Computed values

Calculations on the (110) surface of TiSnS4 (space group Imma) (5.1 Å film) with GGA-PBEsol yield a valence band maximum below the vacuum level of 6.15 eV.

Calculations on a (010)-oriented surface of O4 Si1 Sn1 (space group P2_12_12) (9.8 Å thick film) with DFT-LDA yield a valence band maximum below the vacuum level of 7.39 eV.

Calculations on the (11-20) surface of Li4Cl3Br (space group R-3m) (5.6 Å film) with GGA-PBEsol yield a valence band maximum below the vacuum level of 5.83 eV.

Calculations on a (110)-oriented surface of In1 N2 Sc1 (space group P4/mmm) (11.4 Å thick film) with PBE+D2 yield a valence band maximum below the vacuum level of 3.76 eV.

With r²SCAN, we obtain for a two-dimensional crystal of Bi1 Sb1 Se1 Te2 a valence band maximum below the vacuum level of 5.34 eV.

Calculations on a (110)-oriented surface of Ge2 Li1 N3 (space group Cmc2_1) (14.3 Å thick film) with r²SCAN yield a valence band maximum below the vacuum level of 5.88 eV.

With RPBE, we obtain for the (11-20) surface of InY2AlN4 (space group P3m1) (5.4 Å film) a valence band maximum below the vacuum level of 3.42 eV.

With GGA-PBE, we obtain for a (11-20)-oriented surface of Ga1 In1 P1 Sb1 (space group P3m1) (6.3 Å thick film) a valence band maximum below the vacuum level of 5.05 eV.

With DFT-LDA, we obtain for a two-dimensional crystal of Ga1 In1 S1 Te1 (remark: doubtful) a valence band maximum below the vacuum level of 5.33 eV.

With PBE+D3, we obtain for a two-dimensional crystal of Bi2 Se3 a valence band maximum below the vacuum level of 6.06 eV.

Calculations on a (11-20)-oriented surface of Ge1 S1 Se1 Sn1 (space group R3m) (4.0 Å thick film) with GGA-PBE yield a valence band maximum below the vacuum level of 4.64 eV.

With GGA-PBE, we obtain for a (11-20)-oriented surface of Cd1 Mg1 Te2 (space group R3m) (9.3 Å thick film) a valence band maximum below the vacuum level of 5.59 eV.

Calculations on a (100)-oriented surface of Hg5 Se2 Te3 (space group C2) (10.3 Å thick film) with GGA-PBE (remark: doubtful: the cells may differ in a second way, such as a distortion that only some of them made, so their differences needn't come from the stated change) yield a valence band maximum below the vacuum level of 5.46 eV.

With r²SCAN, we obtain for a (11-20)-oriented surface of N2 Sr1 Zn2 (space group P-3m1) (3.6 Å thick film) a valence band maximum below the vacuum level of 3.12 eV.

With DFT-LDA, we obtain for a (110)-oriented surface of Ag1 Cl2 Na1 (space group P4/mmm) (5.5 Å thick film) a valence band maximum below the vacuum level of 5.59 eV.

With DFT-LDA, we obtain for a (100)-oriented surface of Hf1 O4 Zr1 (space group Pmmn) (3.5 Å thick film) a valence band maximum below the vacuum level of 6.33 eV.